Computed values

Calculations on a sheet of InSb2Te4 in R-3m (1 layer) with DFT-LDA yield a work function of 4.83 eV.